4H-SiC, hydrogen–aluminum defect pair (Hᵢ–Al_{Si}), 4H polytype, charge -1, spin 1/2, on the quasi-cubic site of Si, about Cs symmetry, nucleus: Al with 4 C at 1.97 to 1.99 Å, part of the defect, 2.38 Å from the atom with the most spin by DD-PBE0 on HSE06 geometries (remark: this charge is never the stable one) -> e²qQ/h of ²⁷Al -1.25 MHz, integrated spin magnetization in the atom's Voronoi volume 0.008 electrons
ScCp3 adsorbed on hydroxylated α-Al2O3(0001), with 15.3 bridging OH per nm², coverage 0.73 per nm², intact by r²SCAN+rVV10 -> nearest nonbonded approach of adsorbate H to surface O 2.17 Å, largest-magnitude change in Sc-C bond length on adsorption (signed) -0.042 Å
gas-phase ion-pair formation e⁻ + Rh(MeCp)(C4H6) → Rh(MeCp)⁻ + 1,3-C4H6⁺ + e⁻, ligand: butadiene by ωB97M-V//ωB97X-D3(BJ) (remark: not checked against measurements; the double hybrid and the other functionals disagree) -> minimum energy thermochemically required for the reaction at 0 K 11.38 eV
Cl substituting for Ni at the metastable form of the coincidence interface of Si-terminated NiSi2(111) with N-terminated TiN(111), one solute atom per 0.88 nm², matched at 7:12 surface cells, rotated by 10.9°, TiN strained by -2.8% and -2.8% by DFT-PBEsol (remark: the same calculation in r2SCAN missed its lab check; an idealized interface, with no sites tried inside the TiN; the clean interface may be only metastable; the fracture surfaces are metastable; a lower, rearranged form isn't counted; the conductor would break within itself first) -> effect of solute on work of separation, per solute atom, Rice-Wang (positive = cohesion-enhancing, negative = embrittling), NiSi₂-side fracture surface carrying the solute -0.67 eV
H_i defect in amorphous Ga-Zn oxide, cation ratio Ga:Zn = 2:1, simulation cell of 168 atoms, sample ID 1, Fermi level at the conduction band bottom, energies vs. ½H₂ by HSE06 (relaxed in HSE06) (remark: a learned potential made the glass; not checked against measurements; includes a lasting rearrangement of the glass) -> formation energy of a hydroxyl with two nearby trapped electrons at the most stable site in charge state -1 -0.08 eV
surface reaction MoF₆* + Al* ⟶ MoF₅* + AlF* on the Mo(111) slab by r²SCAN+rVV10//rev-vdW-DF2 (remark: the same calculation in rev-vdW-DF2 missed its lab check; further bonds break past the saddle) -> activation barrier from reactants adsorbed at infinite separation 0.86 eV
a 5-atom Ni cluster on Ti(0001), lowest flat-lying form by DFT-PBEsol (remark: the program warned about an electronic state; the slab's magnetism may be an artefact) -> minimum Ni-Ni interatomic distance in the cluster 2.48 Å, closest contact with a surface Ti atom 2.28 Å, cluster-projected net spin moment, Hirshfeld scheme 0.0 μ_B, E_adh, frozen free-cluster reference (positive = bound) 20.67 eV
the gas-phase oxidative addition MoCl4 + CH3OH → MoH(CH3O)Cl4 by ωB97M-V//ωB97X-D3(BJ) (remark: this method missed its lab check on transition metals' reaction enthalpies) -> enthalpy change of the reaction at 298 K 126.7 kJ/mol, Gibbs free energy of reaction at 100 °C and 1 bar 189.4 kJ/mol, Gibbs free energy of reaction at 200 °C and 1 bar 206.1 kJ/mol, Gibbs free energy of reaction at 300 °C and 1 bar 222.6 kJ/mol, Gibbs free energy of reaction at 400 °C and 1 bar 238.9 kJ/mol
gaseous Sb2⁻, doublet, anion of: diantimony by ωB97X-D3(BJ) -> E_ZPE 0.018 eV, ω_harm 291 1/cm
diamond cubic Si (space group Fd-3m), interstitial Si, charge +1, spin 1/2, about C3v symmetry, nucleus: Si with 4 Si at 2.35 to 2.38 Å, 3.06 Å from the atom with the most spin, mean of 3 alike by r²SCAN on HSE06 geometries (remark: this charge is never the stable one; the isotropic part lacks core polarization) -> A_iso(²⁹Si) -16.2 MHz, ²⁹Si dipolar hyperfine coupling T (A∥ = a_iso + 2T) -1.58 MHz
La₄MgIr (space group F4̄3m), structure optimized with r2SCAN by r²SCAN + Boltzmann transport with a constant mean free path (remark: not checked against measurements) -> orbital contribution to the transverse MR ratio (3-axis avg., B·λ = 100 T·nm) 3.0 %, orbital contribution to the transverse MR ratio (3-axis avg., B·λ = 1000 T·nm) 88 %, ordinary (orbital) longitudinal magnetoresistance averaged over three axes at a field–mean-free-path product of 100 T nm 1.1 %, ordinary (orbital) longitudinal magnetoresistance averaged over three axes at a field–mean-free-path product of 1000 T nm 14 %
Ruddlesden-Popper Sr5Ti4O13, (001) film at -3% biaxial strain, space group Ccce by HSE06 on r²SCAN+rVV10 geometries (remark: not checked against measurements) -> calculated VBM–CBM gap 3.72 eV
monoclinic ZrO2 (space group P21/c), Si on Zr's site next to a vacancy of O, in its lowest form at each charge by DFT-HSE06 (remark: not checked against measurements) -> relaxation volume in charge state -1 with the Fermi level at the valence band maximum 2.6 Å^3, V_rel (q = -1, EF = CBM) 3.2 Å^3
polar orthorhombic (Pca21) ZrO2 with La on 3.12% of the cation sites and Nb on 3.12% of the cation sites, stress-free, one quasi-random Zr30LaNbO64 cell, uniform polarization reversal with the polar and spacer layers swapping roles by DFT-r2SCAN (remark: the same calculation in r2SCAN+rVV10 missed its lab check; another path to the same state is lower; real films switch at far lower fields) -> intrinsic coercive field from max. dE/dP along the path, forward switching 10.5 MV/cm, intrinsic coercive field from max. dE/dP along the path, backward switching 9.4 MV/cm
melt-quenched amorphous InGaZnO₄ (quench rate 270 K/ps), O atom (bonded to 1 In, 1 Ga and 1 Zn; 3.85 Å from the defect) at interstitial H (charge +1; as a hydroxyl; nearest metals Ga at 2.3 Å, In at 2.5 Å, Ga at 2.5 Å, Zn at 2.6 Å and Ga at 2.7 Å) by DFT-r2SCAN (remark: not checked against measurements; a learned potential made the glass; without the cell's charged background, about 0.2 eV higher per unit of positive charge; with the core hole its sign may differ) -> initial-state O 1s core-level shift (CLS) from the mean O binding energy in the defect-free film 0.23 eV, initial-state contribution to the O 1s binding energy shift, referenced to the same atom with no defect present 0.19 eV
cyclo-[C(CH₂CH₃)(SiH₃)CHCHCHCH] on Si-terminated CoSi₂(111) by rev-vdW-DF2 -> d_max(C-C) within the adsorbate 1.54 Å, intra-adsorbate C–Si bond length 1.95 Å, maximum Si–H bond distance in the adsorbate 1.50 Å